Calculated properties

BaP2B2O7 [R-3m] was studied in PET-OMAD-S (machine-learned potential), where its lowest zone-center optical phonon frequency (negative if imaginary) equals -27.01 cm-1.
Within r2SCAN meta-GGA, Sr2AlVO6 [Fm-3m] (remark: doubtful) is found to have a mh* (harmonic average over directions) of 1.087 m_e.
Na2LiInCl6 [R3] was studied in r2SCAN meta-GGA (remark: doubtful), where its mh* (harmonic average over directions) equals 4.287 m_e.
Within HSE06 hybrid DFT, the gallium aluminum phosphide Ga3AlP4 [P-4m2] is found to have a calculated minimum direct energy gap of 2.316 eV.